Relaxed structures from a DFT study of interstitial O near the interface of amorphous Al2O3 on β-Ga2O3(-201)

They can include metastable forms and reference structures, such as a clean host or a free molecule. Learned potentials proposed many of the starting structures, and made any amorphous part.

A periodic cell (Al48Ga60O163, charge -1, net moment 1 μB), relaxed in r2SCAN:
271
Lattice="10.5862 0 0 0.3246 10.5813 0 0 0 25.3893" pbc="T T T"
Al 0.469 9.923 0.036
Ga 5.973 8.679 0.123
Ga 3.68 6.66 0.211
Ga 7.836 0.14 0.427
Ga 9.88 2.256 0.354
Ga 1.69 4.24 0.442
O 3.38 4.857 0.827
O 5.451 6.938 0.79
O 7.603 9.076 1.048
O 0.989 2.675 1.093
O 0.4 5.52 1.079
O 4.767 9.95 1.11
O 9.598 0.466 1.192
O 3.883 1.91 1.243
O 6.21 4.014 1.161
O 8.39 6.134 1.17
O 6.649 1.427 1.275
O 2.617 7.688 1.293
O 10.493 8.487 1.32
O 1.855 10.424 1.321
O 8.825 3.381 1.433
Ga 6.46 5.882 2.025
Ga 4.343 3.76 2.09
Ga 2.082 1.6 2.233
Ga 8.694 8.021 2.19
Ga 3.219 9.272 2.173
Ga 1.045 7.182 2.251
Ga 5.074 0.788 2.424
Ga 7.274 2.894 2.486
Ga 9.387 4.944 2.486
Ga 10.847 10.109 2.637
O 4.943 5.306 3.132
O 2.77 3.207 3.17
O 7.125 7.356 3.163
O 3.321 0.384 3.302
O 5.507 2.525 3.34
O 9.898 6.713 3.266
O 7.668 4.637 3.365
O 2.08 6.025 3.431
O 4.295 8.182 3.421
O 1.494 8.83 3.415
O 0.635 1.076 3.493
O 9.262 9.441 3.462
O 6.46 10.249 3.516
O 8.33 1.759 3.604
O 10.531 3.927 3.577
Ga 3.79 6.492 3.966
Ga 5.993 8.529 4.025
Ga 1.669 4.354 4.081
Ga 7.798 0.096 4.164
Ga 10.013 2.263 4.154
Ga 9.756 6.887 5.14
Ga 3.193 0.526 5.161
Ga 5.379 2.651 5.202
Ga 7.562 4.771 5.217
Ga 1.381 8.959 5.258
O 4.898 0.959 5.715
O 9.27 5.207 5.727
O 0.856 7.277 5.737
O 3.073 9.432 5.746
O 7.08 3.081 5.75
O 4.226 3.849 5.941
O 1.502 4.492 5.942
O 6.409 5.965 5.947
O 3.673 6.606 5.869
O 8.604 8.057 5.95
O 5.865 8.706 5.903
O 7.686 0.26 6
O 2.065 1.725 5.966
O 9.872 2.396 5.999
O 10.786 10.175 5.974
Ga 4.104 8.35 6.944
Ga 0.498 1.144 6.99
Ga 8.106 2.033 7.024
Ga 2.685 3.259 6.989
Ga 10.291 4.148 6.995
Ga 4.86 5.381 6.959
Ga 1.905 6.235 6.963
Ga 7.056 7.487 6.974
Ga 9.23 9.595 6.995
Ga 6.258 10.485 6.979
O 2.529 7.786 7.949
O 9.314 0.784 8.007
O 6.547 1.448 8.004
O 0.921 2.908 7.996
O 8.733 3.578 8.016
O 3.117 5.031 7.994
O 0.352 5.665 8.002
O 5.282 7.122 7.982
O 7.459 9.229 7.992
O 4.715 9.894 7.97
O 1.543 0.061 8.188
O 3.741 2.195 8.203
O 5.905 4.315 8.216
O 8.088 6.412 8.217
O 10.277 8.516 8.197
Ga 3.235 0.512 8.742
Ga 5.418 2.645 8.82
Ga 7.582 4.755 8.84
Ga 9.779 6.85 8.797
Ga 1.38 8.966 8.766
Ga 9.182 0.931 9.875
Ga 0.775 3.06 9.862
Ga 3.001 5.161 9.874
Ga 5.183 7.24 9.858
Ga 7.348 9.379 9.863
O 0.308 1.36 10.383
O 2.489 3.476 10.384
O 6.874 7.69 10.417
O 9.055 9.805 10.38
O 4.692 5.578 10.458
O 5.872 0.023 10.591
O 3.1 0.637 10.586
O 8.028 2.145 10.62
O 10.201 4.255 10.623
O 1.827 6.353 10.643
O 4.011 8.444 10.594
O 1.249 9.101 10.614
O 5.303 2.786 10.674
O 7.467 4.9 10.699
O 9.668 7.002 10.652
Ga 1.349 0.292 11.615
Ga 3.528 2.425 11.635
Ga 2.449 7.889 11.642
Ga 4.643 10.004 11.584
Ga 6.499 1.557 11.7
Ga 8.652 3.664 11.71
Ga 0.257 5.776 11.676
Ga 7.891 6.64 11.717
Ga 10.078 8.756 11.66
Ga 5.724 4.511 11.799
O 4.671 1.147 12.639
O 1.989 1.822 12.611
O 2.865 9.608 12.633
O 10.714 10.298 12.628
O 4.107 3.963 12.665
O 6.324 6.092 12.722
O 8.53 8.181 12.664
O 7.608 0.413 12.756
O 9.758 2.581 12.804
O 6.96 3.273 12.815
O 1.307 4.702 12.841
O 9.126 5.43 12.758
O 0.676 7.561 12.765
O 5.699 8.941 12.797
O 3.457 6.869 12.93
Ga 9.252 0.927 13.391
Ga 0.848 3.019 13.392
Ga 5.151 7.316 13.434
Ga 7.377 9.38 13.412
Ga 2.97 5.176 13.466
Al 4.585 1.159 14.437
Al 2.759 9.712 14.403
Al 9.156 5.498 14.58
Al 0.524 7.688 14.58
O 6.25 1.514 14.724
Al 6.952 3.196 14.816
O 4.413 10.096 14.897
O 1.313 0.267 15.091
O 8.661 3.881 15.068
O 0.187 6.027 15.088
O 2.129 8.236 15.149
O 9.132 1.109 15.218
O 0.817 2.954 15.216
O 5.655 4.455 15.194
O 3.538 2.299 15.342
O 2.895 5.087 15.273
O 7.989 6.666 15.27
O 5.319 7.361 15.284
O 7.264 9.455 15.254
O 9.944 8.809 15.393
Al 6.394 6.013 15.81
Al 1.892 1.698 16.004
Al 7.113 0.694 16.124
Al 4.04 3.898 16.101
Al 5.523 9.028 16.15
Al 9.768 2.813 16.212
Al 10.443 10.412 16.204
Al 8.402 8.246 16.344
Al 1.35 5.194 16.452
O 7.223 2.525 16.581
O 5.568 0.112 17.005
Al 2.304 8.317 16.957
O 0.285 1.364 17.077
O 10.503 4.288 17.152
O 8.69 10.425 17.232
O 6.75 8.156 17.337
O 3.925 9.017 17.259
O 2.593 4.171 17.415
O 6.828 5.358 17.363
O 1.482 6.801 17.357
O 1.02 9.476 17.436
O 2.667 1.02 17.548
O 4.995 3.594 17.701
O 9.267 7.225 17.66
Al 4.1 0.1 17.936
O 9.124 2.355 17.954
Al 6.819 3.509 18.012
Al 1.156 0.399 18.285
Al 8.133 6.015 18.336
Al 3.712 4.152 18.738
Al 0.266 7.357 18.688
Al 7.936 0.699 18.835
Al 10.008 3.884 18.814
O 8.293 4.359 18.982
O 6.644 1.974 19.109
Al 6.648 8.37 19.103
O 10.601 5.704 19.527
O 2.106 7.904 19.639
O 4.39 0.458 19.674
O 4.138 5.576 19.682
O 7.465 6.89 19.718
O 4.931 8.383 19.713
O 7.57 9.728 19.69
O 0.429 2.864 19.896
O 10.292 8.569 19.913
O 1.193 0.15 19.96
O 9.179 0.654 20.018
O 3.461 2.952 20.011
Al 3.621 7.206 20.117
Al 5.236 2.084 20.25
Al 1.911 3.078 20.818
Al 1.227 9.073 20.844
Al 4.419 9.737 20.814
Al 10.579 1.258 20.941
Al 9.055 9.602 20.86
O 5.799 3.725 20.976
Al 5.019 5.306 21.339
Al 0.296 5.787 21.252
Al 7.985 6.493 21.368
O 1.65 4.656 21.675
O 4.101 6.882 21.806
O 2.923 9.423 21.781
O 9.219 5.226 21.852
O 8.642 8.027 21.92
O 5.426 1.478 21.961
O 1.591 1.819 21.965
O 0.888 7.288 21.984
O 10.644 10.207 21.964
O 6.412 6.234 22.073
O 5.552 9.324 22.099
O 9.517 2.199 22.282
O 8.16 10.522 22.361
Al 6.172 0.074 22.753
Al 5.603 3.138 22.757
O 4.287 4.42 22.779
Al 5.495 7.642 22.823
Al 8.893 3.731 22.908
Al 9.286 0.624 23.225
Al 2.637 4.755 23.166
O 7.191 3.691 23.498
Al 3.102 9.398 23.564
Al 1.742 1.712 23.688
Al 0.97 7.356 23.712
Al 8.627 8.298 23.662
O 6.922 7.958 24
O 3.056 0.52 24.115
O 2.06 3.402 24.158
O 2.188 6.125 24.22
O 9.861 7.042 24.244
O 4.274 8.152 24.201
O 1.528 8.929 24.271
O 0.249 1.016 24.381
O 5.264 2.411 24.407
O 9.749 4.141 24.43
O 9.42 9.718 24.428
O 6.202 10.497 24.511
O 8.26 1.669 24.702
Al 6.815 2.872 25.145
Al 4.491 0.963 25.152
Al 9.584 5.662 25.302

A periodic cell (Al48Ga60O163, charge -2), relaxed in r2SCAN:
271
Lattice="10.5862 0 0 0.3246 10.5813 0 0 0 25.3893" pbc="T T T"
Al 0.484 9.897 0.008
Ga 5.987 8.621 0.058
Ga 3.707 6.635 0.184
Ga 9.894 2.238 0.345
Ga 7.84 0.084 0.406
Ga 1.722 4.204 0.447
O 3.406 4.83 0.825
O 5.475 6.896 0.776
O 7.609 9.02 1.018
O 1.017 2.633 1.08
O 0.451 5.491 1.098
O 4.788 9.923 1.094
O 9.605 0.421 1.161
O 3.904 1.883 1.238
O 6.229 3.976 1.16
O 8.424 6.088 1.166
O 6.659 1.383 1.264
O 2.64 7.655 1.28
O 10.51 8.453 1.309
O 1.868 10.393 1.314
O 8.836 3.319 1.47
Ga 6.467 5.844 2.024
Ga 4.356 3.725 2.086
Ga 2.095 1.563 2.229
Ga 1.066 7.148 2.244
Ga 8.705 7.982 2.173
Ga 3.238 9.24 2.153
Ga 5.086 0.75 2.419
Ga 7.278 2.849 2.492
Ga 9.385 4.906 2.502
Ga 10.856 10.07 2.614
O 4.953 5.273 3.133
O 2.778 3.176 3.167
O 7.135 7.321 3.153
O 3.329 0.353 3.296
O 5.514 2.49 3.337
O 9.904 6.681 3.263
O 7.665 4.607 3.367
O 2.093 5.994 3.431
O 4.306 8.15 3.409
O 1.5 8.796 3.406
O 9.268 9.407 3.442
O 0.635 1.04 3.478
O 6.471 10.211 3.508
O 8.334 1.716 3.61
O 10.542 3.891 3.576
Ga 3.8 6.463 3.965
Ga 6.001 8.493 4.021
Ga 10.018 2.226 4.149
Ga 1.678 4.324 4.081
Ga 7.807 0.052 4.166
Ga 9.745 6.87 5.136
Ga 3.185 0.504 5.157
Ga 5.371 2.631 5.201
Ga 7.552 4.754 5.22
Ga 1.369 8.94 5.249
O 4.892 0.935 5.702
O 7.073 3.059 5.741
O 9.265 5.187 5.715
O 0.848 7.256 5.726
O 3.063 9.408 5.732
O 4.217 3.83 5.935
O 1.496 4.472 5.937
O 6.397 5.948 5.944
O 3.668 6.585 5.864
O 8.589 8.042 5.939
O 5.854 8.683 5.896
O 7.674 0.236 5.996
O 2.054 1.707 5.955
O 9.867 2.376 5.992
O 10.771 10.156 5.96
Ga 4.092 8.331 6.941
Ga 0.485 1.125 6.988
Ga 8.095 2.014 7.019
Ga 2.675 3.239 6.991
Ga 10.283 4.128 6.989
Ga 4.85 5.363 6.967
Ga 1.894 6.216 6.958
Ga 7.042 7.472 6.98
Ga 9.217 9.576 7
Ga 6.244 10.467 6.977
O 2.515 7.767 7.939
O 9.299 0.768 7.997
O 6.532 1.433 7.996
O 0.91 2.89 7.992
O 8.721 3.564 8.002
O 3.104 5.013 7.99
O 0.341 5.647 7.995
O 5.268 7.108 7.984
O 7.439 9.213 7.987
O 4.694 9.881 7.957
O 1.532 0.037 8.168
O 3.734 2.172 8.192
O 5.9 4.29 8.206
O 8.082 6.39 8.204
O 10.273 8.485 8.173
Ga 3.217 0.494 8.75
Ga 5.404 2.626 8.83
Ga 7.573 4.737 8.843
Ga 9.767 6.83 8.8
Ga 1.368 8.946 8.765
Ga 9.143 0.926 9.872
Ga 0.749 3.055 9.865
Ga 2.976 5.159 9.875
Ga 5.159 7.242 9.872
Ga 7.313 9.381 9.867
O 9.043 9.78 10.326
O 0.272 1.355 10.364
O 2.467 3.469 10.368
O 4.671 5.569 10.437
O 6.856 7.685 10.403
O 5.81 0.017 10.567
O 3.041 0.638 10.58
O 7.994 2.153 10.599
O 10.179 4.25 10.622
O 9.65 6.986 10.648
O 3.974 8.445 10.587
O 1.226 9.087 10.6
O 5.271 2.79 10.674
O 7.455 4.898 10.692
O 1.807 6.343 10.651
Ga 1.314 0.308 11.608
Ga 10.053 8.75 11.638
Ga 4.597 9.996 11.602
Ga 6.449 1.553 11.706
Ga 3.468 2.442 11.658
Ga 8.632 3.658 11.714
Ga 0.237 5.767 11.694
Ga 7.869 6.633 11.722
Ga 2.425 7.888 11.662
Ga 5.691 4.517 11.793
O 7.609 0.349 12.603
O 4.58 1.147 12.605
O 1.914 1.856 12.628
O 8.508 8.177 12.647
O 2.82 9.633 12.626
O 10.692 10.289 12.601
O 4.075 3.979 12.673
O 6.296 6.095 12.686
O 0.661 7.566 12.745
O 9.724 2.566 12.823
O 6.931 3.279 12.791
O 9.111 5.412 12.769
O 5.657 8.915 12.813
O 1.285 4.685 12.853
O 3.451 6.874 12.94
Ga 9.198 0.894 13.361
Ga 7.342 9.384 13.392
Ga 0.781 3.034 13.487
Ga 2.933 5.194 13.496
Ga 5.151 7.275 13.514
Al 4.549 1.166 14.421
Al 2.693 9.816 14.393
O 6.247 1.398 14.492
Al 9.163 5.474 14.605
Al 0.497 7.737 14.56
Al 6.903 3.162 14.761
O 4.356 10.12 14.891
O 0.199 6.072 15.05
O 1.268 0.404 15.09
O 8.943 0.953 15.146
O 8.63 3.859 15.101
O 2.088 8.329 15.12
O 5.702 4.529 15.226
O 7.259 9.418 15.233
O 3.527 2.352 15.329
O 0.762 3.134 15.337
O 2.9 5.154 15.303
O 8.018 6.66 15.269
O 5.349 7.308 15.347
O 9.936 8.854 15.37
Al 7.118 0.661 15.995
Al 1.84 1.821 16.049
Al 6.523 5.999 16.032
Al 4.062 3.966 16.055
Al 5.529 8.998 16.149
Al 10.346 10.497 16.208
Al 8.434 8.185 16.299
O 6.883 2.411 16.392
Al 9.742 3.15 16.49
Al 1.267 5.284 16.525
Al 2.303 8.393 16.911
O 5.565 0.067 16.972
O 0.176 1.497 17.115
O 10.255 4.708 17.247
O 3.918 9.031 17.25
O 6.757 8.076 17.275
O 8.665 10.513 17.27
O 2.473 4.148 17.417
O 7.285 5.156 17.437
O 1.537 6.893 17.378
O 0.994 9.541 17.438
O 2.636 1.051 17.536
O 9.385 7.365 17.595
O 4.982 3.759 17.654
Al 6.844 3.381 17.826
Al 4.083 0.106 17.891
O 8.664 2.82 17.893
Al 1.102 0.493 18.269
Al 8.841 5.752 18.394
Al 0.289 7.623 18.635
Al 3.65 4.161 18.693
Al 7.802 0.64 18.846
Al 6.788 8.242 19.045
O 6.523 1.944 19.056
Al 9.286 3.037 19.498
O 7.705 6.867 19.544
O 4.363 0.426 19.646
O 10.468 6.151 19.606
O 2.194 8.043 19.645
O 4.09 5.559 19.671
O 5.043 8.326 19.678
O 7.653 9.686 19.711
O 8.439 4.533 19.834
O 9.083 1.249 19.92
O 10.34 8.826 19.873
O 1.16 0.247 19.951
O 0.392 2.882 19.994
O 3.429 2.937 19.964
Al 3.666 7.215 20.072
Al 5.164 2.07 20.238
Al 1.902 3.11 20.816
Al 1.291 9.15 20.836
Al 4.484 9.679 20.766
Al 10.617 1.269 20.998
O 5.754 3.665 20.976
Al 9.018 9.379 20.954
Al 8.11 6.11 21.073
Al 0.345 5.884 21.245
Al 5.039 5.277 21.289
O 1.715 4.719 21.634
O 4.166 6.881 21.772
O 2.979 9.482 21.774
O 6.503 6.161 21.887
O 8.692 7.844 21.867
O 10.595 10.261 21.908
O 5.43 1.44 21.95
O 1.625 1.845 21.989
O 0.964 7.392 21.981
O 9.432 5.226 22.075
O 5.612 9.277 22.061
O 9.532 2.196 22.334
O 8.171 10.463 22.31
Al 6.185 0.042 22.727
Al 5.629 3.12 22.747
Al 5.618 7.569 22.718
O 4.334 4.435 22.797
Al 8.969 3.736 22.983
Al 2.675 4.756 23.147
Al 9.267 0.599 23.227
O 7.232 3.672 23.508
Al 3.17 9.386 23.55
Al 8.675 8.154 23.604
Al 1.772 1.701 23.706
Al 1.031 7.363 23.706
O 6.967 7.863 23.959
O 3.088 0.51 24.124
O 2.078 3.407 24.146
O 2.241 6.127 24.204
O 4.342 8.132 24.176
O 9.945 6.995 24.266
O 1.586 8.934 24.263
O 0.266 0.984 24.37
O 5.295 2.375 24.396
O 9.439 9.642 24.371
O 9.79 4.047 24.545
O 6.231 10.449 24.487
O 8.262 1.609 24.685
Al 6.836 2.839 25.141
Al 4.527 0.929 25.154
Al 9.647 5.628 25.324

A periodic cell (Al48Ga60O163, charge +1, net moment 1 μB), relaxed in r2SCAN:
271
Lattice="10.5862 0 0 0.3246 10.5813 0 0 0 25.3893" pbc="T T T"
Al 0.457 9.915 0.038
Ga 5.951 8.67 0.132
Ga 3.664 6.65 0.228
Ga 7.815 0.133 0.436
Ga 9.869 2.236 0.356
Ga 1.68 4.218 0.465
O 3.372 4.844 0.81
O 5.434 6.933 0.785
O 7.606 9.051 1.015
O 0.977 2.645 1.078
O 0.394 5.5 1.082
O 4.755 9.944 1.103
O 9.582 0.452 1.171
O 3.874 1.901 1.239
O 6.195 4.01 1.159
O 8.38 6.122 1.168
O 6.645 1.429 1.256
O 2.596 7.689 1.282
O 10.483 8.479 1.307
O 1.841 10.416 1.315
O 8.797 3.376 1.396
Ga 6.448 5.876 2.024
Ga 4.336 3.754 2.087
Ga 2.072 1.588 2.238
Ga 8.686 8.012 2.192
Ga 3.206 9.265 2.175
Ga 1.034 7.178 2.256
Ga 5.058 0.786 2.428
Ga 7.263 2.892 2.489
Ga 9.374 4.938 2.49
Ga 10.839 10.101 2.636
O 4.932 5.301 3.126
O 2.753 3.206 3.151
O 7.114 7.353 3.151
O 3.312 0.377 3.301
O 5.5 2.516 3.334
O 9.891 6.709 3.262
O 7.661 4.629 3.36
O 2.073 6.021 3.426
O 4.286 8.178 3.414
O 1.486 8.823 3.41
O 9.251 9.44 3.448
O 0.622 1.067 3.485
O 6.457 10.244 3.497
O 8.326 1.754 3.59
O 10.521 3.915 3.562
Ga 3.783 6.488 3.962
Ga 5.984 8.527 4.018
Ga 1.657 4.35 4.073
Ga 7.791 0.093 4.159
Ga 10.006 2.255 4.154
Ga 9.759 6.881 5.137
Ga 3.198 0.52 5.161
Ga 5.381 2.647 5.197
Ga 7.563 4.768 5.212
Ga 1.387 8.953 5.254
O 4.903 0.955 5.712
O 7.081 3.078 5.747
O 9.271 5.204 5.723
O 0.857 7.276 5.74
O 3.074 9.43 5.75
O 4.227 3.845 5.933
O 1.497 4.487 5.934
O 6.413 5.967 5.939
O 3.671 6.606 5.865
O 8.614 8.059 5.945
O 5.868 8.711 5.897
O 7.692 0.26 5.996
O 2.066 1.719 5.958
O 9.875 2.39 5.998
O 10.798 10.169 5.976
Ga 4.859 5.385 6.939
Ga 4.108 8.353 6.942
Ga 0.51 1.136 6.983
Ga 8.113 2.029 7.013
Ga 2.686 3.255 6.971
Ga 10.296 4.144 6.986
Ga 1.908 6.234 6.956
Ga 7.06 7.492 6.956
Ga 9.241 9.59 6.985
Ga 6.263 10.485 6.974
O 9.327 0.779 8.001
O 6.555 1.446 8.005
O 0.927 2.902 7.991
O 8.739 3.574 8.013
O 3.116 5.026 7.981
O 0.359 5.66 8.004
O 5.289 7.128 7.972
O 2.538 7.78 7.958
O 7.471 9.232 7.988
O 4.725 9.893 7.98
O 1.55 0.068 8.214
O 3.732 2.195 8.201
O 5.901 4.326 8.203
O 8.094 6.43 8.212
O 10.281 8.529 8.22
Ga 3.249 0.511 8.755
Ga 5.413 2.652 8.78
Ga 7.585 4.766 8.796
Ga 9.789 6.852 8.786
Ga 1.395 8.964 8.769
Ga 0.804 3.052 9.847
Ga 2.996 5.164 9.848
Ga 5.188 7.264 9.836
Ga 7.368 9.372 9.847
Ga 9.216 0.917 9.853
O 0.323 1.368 10.412
O 2.504 3.482 10.401
O 4.686 5.599 10.431
O 6.875 7.698 10.426
O 9.055 9.819 10.421
O 5.882 0.001 10.603
O 3.136 0.65 10.617
O 8.06 2.12 10.625
O 5.309 2.784 10.645
O 10.232 4.25 10.62
O 4.023 8.452 10.609
O 1.277 9.103 10.632
O 7.485 4.904 10.664
O 1.843 6.353 10.651
O 9.682 7.001 10.655
Ga 1.377 0.291 11.623
Ga 6.499 1.54 11.625
Ga 3.547 2.426 11.647
Ga 8.684 3.669 11.64
Ga 2.474 7.885 11.649
Ga 4.659 9.997 11.606
Ga 5.715 4.542 11.695
Ga 0.277 5.775 11.667
Ga 7.909 6.642 11.699
Ga 10.106 8.744 11.656
O 2.006 1.822 12.64
O 10.733 10.291 12.632
O 4.75 1.186 12.696
O 6.948 3.306 12.72
O 4.146 3.967 12.661
O 6.344 6.079 12.703
O 8.548 8.184 12.665
O 2.909 9.63 12.672
O 7.53 0.469 12.841
O 9.726 2.603 12.834
O 1.311 4.699 12.849
O 9.135 5.426 12.762
O 0.707 7.547 12.773
O 5.688 8.94 12.839
O 3.476 6.864 12.938
Ga 9.24 0.916 13.312
Ga 0.839 3.019 13.379
Ga 2.984 5.168 13.439
Ga 5.175 7.288 13.441
Ga 7.381 9.364 13.393
Al 2.838 9.757 14.439
Al 4.687 1.244 14.484
Al 6.905 3.396 14.509
Al 9.159 5.51 14.579
Al 0.594 7.655 14.58
O 6.313 1.771 14.994
O 4.495 10.198 14.986
O 1.335 0.273 15.148
O 8.558 3.89 15.074
O 0.205 5.991 15.113
O 2.196 8.257 15.149
O 9.117 0.986 15.164
O 0.756 2.949 15.217
O 5.683 4.545 15.17
O 7.286 9.518 15.247
O 3.547 2.34 15.327
O 2.898 5.09 15.255
O 8.037 6.7 15.301
O 5.358 7.398 15.294
O 10.023 8.771 15.389
Al 6.448 6.082 15.872
Al 7.4 0.691 16.016
Al 1.894 1.761 15.994
Al 4.074 3.933 16.058
Al 10.564 10.369 16.137
Al 9.663 2.762 16.213
Al 5.606 9.055 16.164
Al 1.359 5.166 16.43
Al 8.492 8.3 16.404
Al 2.37 8.312 16.948
O 0.13 1.392 17.116
O 7.97 2.254 17.051
O 5.765 0.107 17.194
O 10.474 4.189 17.194
O 8.745 10.203 17.222
O 1.523 6.794 17.349
O 6.771 8.083 17.338
O 3.984 9.06 17.256
O 2.616 4.151 17.398
O 6.922 5.275 17.358
O 1.082 9.473 17.44
O 2.652 1.058 17.535
O 5.075 3.576 17.616
O 9.322 7.205 17.691
Al 4.124 0.142 17.921
Al 6.949 3.441 18.026
Al 1.126 0.449 18.245
Al 8.2 5.966 18.331
Al 7.509 0.461 18.628
Al 3.781 4.121 18.685
Al 0.321 7.434 18.68
Al 10.191 4.118 18.926
O 8.438 4.281 18.943
O 6.469 1.924 19.055
Al 6.594 8.241 19.108
O 10.683 5.766 19.564
O 2.057 7.922 19.636
O 4.326 0.428 19.681
O 4.124 5.555 19.654
O 7.476 6.802 19.717
O 4.894 8.323 19.712
O 7.525 9.623 19.708
O 1.036 0.204 19.918
O 8.927 0.989 19.873
O 0.444 2.904 19.905
O 10.235 8.634 19.899
O 3.462 2.944 19.973
Al 3.564 7.168 20.115
Al 5.153 2.073 20.287
O 8.16 2.001 20.522
Al 1.944 3.11 20.832
Al 1.179 9.103 20.843
Al 4.384 9.694 20.805
Al 8.961 9.484 20.945
Al 10.614 1.32 20.978
O 5.786 3.706 20.966
Al 4.987 5.281 21.333
Al 0.303 5.822 21.313
Al 7.95 6.438 21.392
O 1.653 4.679 21.688
O 9.223 5.207 21.836
O 4.049 6.852 21.798
O 2.866 9.445 21.756
O 10.523 10.266 21.854
O 5.366 1.461 21.972
O 1.603 1.825 21.954
O 0.85 7.348 21.995
O 8.608 7.973 21.955
O 6.367 6.217 22.065
O 5.518 9.298 22.085
O 9.564 2.192 22.305
O 8.115 10.508 22.318
Al 6.126 0.058 22.753
Al 5.595 3.121 22.769
O 4.265 4.387 22.762
Al 5.452 7.621 22.834
Al 8.89 3.727 22.92
Al 9.232 0.614 23.247
Al 2.635 4.755 23.197
O 7.19 3.676 23.487
Al 3.084 9.4 23.558
Al 1.736 1.709 23.7
Al 0.956 7.361 23.737
Al 8.596 8.239 23.722
O 6.884 7.93 23.997
O 3.049 0.517 24.102
O 2.042 3.397 24.159
O 2.173 6.134 24.214
O 9.85 7.005 24.247
O 4.241 8.145 24.183
O 1.505 8.944 24.249
O 0.235 0.991 24.352
O 5.265 2.399 24.409
O 9.753 4.127 24.419
O 9.409 9.689 24.389
O 6.185 10.478 24.503
O 8.251 1.636 24.666
Al 4.481 0.953 25.157
Al 6.81 2.861 25.161
Al 9.579 5.629 25.318
